Computed values

- TmAcWO6 in No. 149, niobium substituting for tungsten: r2SCAN with HSE06 band edges zero phonon line (electron capture at charge 0) 3.60 eV, relaxation energy (electron capture at charge 0) 1.39 eV, mean phonon energy (electron capture at charge 0) 41 meV, lower bound on the Huang Rhys factor (electron capture at charge 0) 33.7, classical barrier to nonradiative capture (electron capture at charge 0) 0.88 eV, emission peak if radiative (electron capture at charge 0) 2.21 eV